Calculated properties

According to optB88-vdW//rev-vdW-DF2, cyclo[CH2CH2CH2CH2CH2] adsorbed on Rh(211) (remark: the same calculation in rev-vdW-DF2 missed its lab check on binding energies) has a harmonic ΔG_ads at 200 °C, 10 Pa of 0.37 eV, a harmonic ΔG_ads at 300 °C, 10 Pa of 0.62 eV and a harmonic ΔG_ads at 400 °C, 10 Pa of 0.86 eV.
At the optB88-vdW//rev-vdW-DF2 level, HfCl3 on Si-terminated HfSi(210) (b < c < a setting) (remark: the same calculation in rev-vdW-DF2 missed its lab check on binding energies) shows a harmonic ΔG_ads at 200 °C, 10 Pa of -2.44 eV, a harmonic ΔG_ads at 300 °C, 10 Pa of -2.16 eV and a harmonic ΔG_ads at 400 °C, 10 Pa of -1.88 eV.
At the r²SCAN+rVV10//rev-vdW-DF2 level, Ti(C6H6)2 adsorbed on Al-terminated γ-TiAl(110) (remark: the same calculation in rev-vdW-DF2 missed its lab check on binding energies; the slab's lower magnetic state isn't used) shows a harmonic ΔG_ads at 200 °C, 10 Pa of 0.53 eV, a harmonic ΔG_ads at 300 °C, 10 Pa of 0.78 eV and a harmonic ΔG_ads at 400 °C, 10 Pa of 1.03 eV.
According to r²SCAN+rVV10//rev-vdW-DF2, atomic Cl adsorbed on Co(0001) (remark: the same calculation in rev-vdW-DF2 missed its lab check on binding energies) has a harmonic ΔG_ads at 200 °C, 10 Pa of -3.01 eV, a harmonic ΔG_ads at 300 °C, 10 Pa of -2.81 eV and a harmonic ΔG_ads at 400 °C, 10 Pa of -2.60 eV.